DFT results

gas-phase ion-pair formation e⁻ + TiMeF → TiF⁺ + CH3⁻ + e⁻
functional: ωB97M-V//ωB97X-D3(BJ)
remark: not checked against measurements
thermodynamic threshold energy at 0 K: 9.53 eV

gas-phase dissociative electron attachment e⁻ + SnMe(OH) → Sn(OH) + CH3⁻
functional: r2SCAN-D4//ωB97X-D3(BJ)
remark: not checked against measurements
thermodynamic threshold energy at 0 K: 2.40 eV

electron-induced heterolysis BF(NH<sub>2</sub>)<sub>2</sub> → BF(NH<sub>2</sub>)⁺ + NH<sub>2</sub>⁻ in the gas phase
functional: CCSD(T)//ωB97X-D3(BJ)
remark: not checked against measurements
thermodynamic threshold energy at 0 K: 12.02 eV

gas-phase ion-pair formation e⁻ + Ru(allyl)I(CO)2 → Ru(allyl)(CO)2⁺ + I⁻ + e⁻
functional: r2SCAN-D4//ωB97X-D3(BJ)
remark: not checked against measurements
thermodynamic threshold energy at 0 K: 6.58 eV

ionizing collision of an electron with a free CFClI molecule producing CClI + F⁺ + 2e
functional: r2SCAN-D4//ωB97X-D3(BJ)
remark: not checked against measurements
thermodynamic threshold energy at 0 K: 21.97 eV

reaction AlFCl(g) + e⁻ → AlF(g) + Cl⁻(g)
functional: B2GP-PLYP-D3(BJ)//ωB97X-D3(BJ)
remark: not checked against measurements
thermodynamic threshold energy at 0 K: -0.62 eV

IrFCl⁻ + F dissociation channel of electron attachment to an isolated IrF<sub>2</sub>Cl molecule
functional: PBE0-D3(BJ)//ωB97X-D3(BJ)
remark: not checked against measurements
thermodynamic threshold energy at 0 K: 0.60 eV

the gas-phase dissociative ionization e⁻ + SnHF → SnF⁺ + H + 2 e⁻
functional: r2SCAN-D4//ωB97X-D3(BJ)
remark: not checked against measurements
thermodynamic threshold energy at 0 K: 9.83 eV

the gas-phase ion-pair formation e⁻ + PGMEA → CH3OCH2C(CH3)OC(O)CH3⁺ + H⁻ + e⁻, parent molecule: 1-methoxy-2-propyl acetate
functional: ωB97M-V//ωB97X-D3(BJ)
remark: not checked against measurements
thermodynamic threshold energy at 0 K: 9.51 eV

the gas-phase dissociative ionization e⁻ + IrCp(CO)(NMe3) → Ir(CO)(NMe3) + Cp⁺ + 2 e⁻
functional: PBE0-D3(BJ)//ωB97X-D3(BJ)
remark: not checked against measurements
thermodynamic threshold energy at 0 K: 11.23 eV

ionizing electron–Rh(CO) collision yielding CO⁺ + Rh + 2e in the gas phase
functional: B2GP-PLYP-D3(BJ)//ωB97X-D3(BJ)
remark: not checked against measurements; a ground state's spin is unsure; an atom's spin-orbit lowering may be too small
thermodynamic threshold energy at 0 K: 16.37 eV

gas-phase dissociative electron attachment e⁻ + CoCp2 → CoCp⁻ + Cp
functional: ωB97M-V//ωB97X-D3(BJ)
remark: not checked against measurements; a ground state's spin is unsure; a structure keeps a stray imaginary mode
thermodynamic threshold energy at 0 K: 2.86 eV

the gas-phase dissociative ionization e⁻ + In(O2CH)2 → In(O2CH) + O2CH⁺ (rearranged) + 2 e⁻
functional: r2SCAN-D4//ωB97X-D3(BJ)
remark: not checked against measurements
thermodynamic threshold energy at 0 K: 9.95 eV

gas-phase dissociative ionization e⁻ + Al(allyl)2 → Al(allyl)⁺ (rearranged) + allyl + 2 e⁻
functional: ωB97M-V//ωB97X-D3(BJ)
remark: not checked against measurements
thermodynamic threshold energy at 0 K: 8.56 eV

the gas-phase dissociative ionization e⁻ + Si(iBu)Cl2 → SiCl2⁺ + iBu + 2 e⁻
functional: CCSD(T)//ωB97X-D3(BJ)
remark: not checked against measurements
thermodynamic threshold energy at 0 K: 11.56 eV

reaction NbCl<sub>5</sub>(g) + e⁻ → NbCl<sub>4</sub>(g) + Cl⁻(g)
functional: CCSD(T)//ωB97X-D3(BJ)
remark: not checked against measurements
thermodynamic threshold energy at 0 K: -0.64 eV

the gas-phase ion-pair formation e⁻ + Ta(SH) → Ta⁺ + SH⁻ + e⁻
functional: CCSD(T)//ωB97X-D3(BJ)
remark: not checked against measurements; a ground state's spin is unsure; an atom's spin-orbit lowering may be too small
thermodynamic threshold energy at 0 K: 8.62 eV

gas-phase dissociative ionization e⁻ + SiMe(NH2) → Si(NH2) + CH3⁺ + 2 e⁻
functional: r2SCAN-D4//ωB97X-D3(BJ)
remark: not checked against measurements
thermodynamic threshold energy at 0 K: 13.01 eV

gas-phase dissociative ionization e⁻ + FeCpCl(CO) → FeCpCl⁺ + CO + 2 e⁻
functional: ωB97M-V//ωB97X-D3(BJ)
remark: not checked against measurements; a ground state's spin is unsure; spin-contaminated
thermodynamic threshold energy at 0 K: 8.65 eV

the gas-phase ion-pair formation e⁻ + Mo(EtCp)(CO)(NO) → Mo(EtCp)(CO)⁺ + NO⁻ + e⁻
functional: B2GP-PLYP-D3(BJ)//ωB97X-D3(BJ)
remark: not checked against measurements
thermodynamic threshold energy at 0 K: 10.16 eV

electron-impact ion-pair formation from gas-phase NbF<sub>2</sub>Cl giving NbF<sub>2</sub>⁺ and Cl⁻
functional: r2SCAN-D4//ωB97X-D3(BJ)
remark: not checked against measurements
thermodynamic threshold energy at 0 K: 9.15 eV

gas-phase dissociative ionization e⁻ + MeCp → C5H4 (SMILES [C]1C=CC=C1) + CH3⁺ + 2 e⁻, parent molecule: methylcyclopentadienyl radical
functional: CCSD(T)//ωB97X-D3(BJ)
remark: not checked against measurements
thermodynamic threshold energy at 0 K: 14.27 eV

electron-induced heterolysis Re(OH)<sub>4</sub> → Re(OH)<sub>3</sub>⁺ + OH⁻ in the gas phase
functional: r2SCAN-D4//ωB97X-D3(BJ)
remark: not checked against measurements; a ground state's spin is unsure
thermodynamic threshold energy at 0 K: 9.23 eV

the gas-phase dissociative ionization e⁻ + GeHFCl → GeHCl⁺ + F + 2 e⁻
functional: ωB97M-V//ωB97X-D3(BJ)
remark: not checked against measurements
thermodynamic threshold energy at 0 K: 13.12 eV